DFT results

* Ti2HfGeO8 (Cmm2), neutral vacancy on the O sublattice (site 1 of 4), 24-atom cell, from the pure elements: DFT (PBEsol) formation energy 3.97 eV
* CrSi (P213), (001) surface, 4.6 Å film: PET-OMat-S (machine-learned potential) surface energy 1.80 J/m2